Relaxed structures from a DFT study of the reaction Al(C2H5)3* → Al(C2H5)2* + C2H5* on Al-terminated γ-TiAl(110) precovered with 2.9 CH3CH(CH3)O per nm²

They can include metastable forms and reference structures, such as a clean host or a free molecule. Learned potentials proposed many of the starting structures, and made any amorphous part.

A slab (Al48C12H28O4Ti36), relaxed in rev-vdW-DF2 with the first 48 atoms held:
128
Lattice="12.1905 0 0 -4.0635 11.2331 0 0 0 27.5" pbc="T T F"
Al 0 1.404 6
Al 4.064 1.404 6
Al 8.127 1.404 6
Al 0 4.212 6
Al 4.064 4.212 6
Al 8.127 4.212 6
Al 0 7.021 6
Al 4.064 7.021 6
Al 8.127 7.021 6
Al 0 9.829 6
Al 4.064 9.829 6
Al 8.127 9.829 6
Ti 2.032 0 7.404
Ti 6.095 0 7.404
Ti 10.159 0 7.404
Ti 2.032 2.808 7.404
Ti 6.095 2.808 7.404
Ti 10.159 2.808 7.404
Ti -2.032 5.617 7.404
Ti 2.032 5.617 7.404
Ti 6.095 5.617 7.404
Ti -2.032 8.425 7.404
Ti 2.032 8.425 7.404
Ti 6.095 8.425 7.404
Al 0 1.404 8.808
Al 4.064 1.404 8.808
Al 8.127 1.404 8.808
Al 0 4.212 8.808
Al 4.064 4.212 8.808
Al 8.127 4.212 8.808
Al 0 7.021 8.808
Al 4.064 7.021 8.808
Al 8.127 7.021 8.808
Al 0 9.829 8.808
Al 4.064 9.829 8.808
Al 8.127 9.829 8.808
Ti 2.032 0 10.212
Ti 6.095 0 10.212
Ti 10.159 0 10.212
Ti 2.032 2.808 10.212
Ti 6.095 2.808 10.212
Ti 10.159 2.808 10.212
Ti -2.032 5.617 10.212
Ti 2.032 5.617 10.212
Ti 6.095 5.617 10.212
Ti -2.032 8.425 10.212
Ti 2.032 8.425 10.212
Ti 6.095 8.425 10.212
Al -0.002 1.42 11.617
Al 4.064 1.411 11.607
Al 8.122 1.411 11.606
Al 0.002 4.214 11.64
Al 4.071 4.209 11.633
Al 8.119 4.207 11.631
Al 0.002 7.019 11.644
Al 4.071 7.026 11.633
Al 8.121 7.027 11.632
Al -0.001 9.812 11.618
Al 4.063 9.82 11.608
Al 8.124 9.82 11.609
Ti 6.089 0.007 12.906
Ti -2.04 11.23 12.908
Ti 6.085 11.223 12.905
Ti 2.039 2.801 13.044
Ti 10.153 2.801 13.045
Ti 2.081 5.618 12.987
Ti 10.116 5.617 12.98
Ti 2.033 8.43 13.048
Ti 6.098 2.814 13.054
Ti 6.106 5.618 13.061
Ti -2.028 8.43 13.054
Ti 6.098 8.42 13.057
Al 0.02 1.409 14.415
Al 4.087 1.429 14.411
Al 8.145 1.421 14.414
Al -0.009 4.161 14.387
Al 4.044 4.217 14.373
Al 8.15 4.215 14.371
Al 4.049 7.018 14.367
Al 8.154 7.018 14.375
Al -0.007 7.062 14.423
Al 0.019 9.829 14.423
Al 4.083 9.807 14.415
Al 8.147 9.808 14.416
O 0.075 5.588 15.626
O 3.959 0.025 15.71
O 3.96 11.231 15.698
O 8.026 11.225 15.709
H 2.069 0.068 16.56
H 2.075 11.221 16.56
H 6.138 11.207 16.564
C 3.116 0.053 16.907
C 3.125 11.229 16.901
C 7.186 11.219 16.908
H 11.251 2.149 17.101
H 3.197 2.217 17.088
H 7.207 2.16 17.097
C 0.222 5.454 17.072
H 2.223 6.284 17.067
H -0.96 9.129 17.125
H 3.194 9.066 17.101
H 7.25 9.057 17.115
H 0.593 4.425 17.242
H 10.33 4.895 17.306
H 0.935 7.478 17.378
H -1.538 6.629 17.538
C 1.259 6.443 17.573
C 3.414 1.32 17.692
C 7.46 1.266 17.69
C 11.51 1.259 17.698
C -1.143 5.617 17.722
C -0.696 10.023 17.713
C 3.412 9.967 17.698
C 7.477 9.959 17.707
H 0.379 1.33 17.992
H 8.519 1.328 17.982
H 4.47 1.355 17.999
H 4.467 9.929 18.01
H 8.535 9.921 18.009
H 0.363 9.95 18.009
H 6.848 1.283 18.606
H 10.896 1.272 18.612
H 2.788 1.361 18.597
H 2.783 9.936 18.601
H 6.857 9.934 18.616
H -1.31 10.023 18.627
H 1.403 6.325 18.659
H -1.071 5.461 18.81
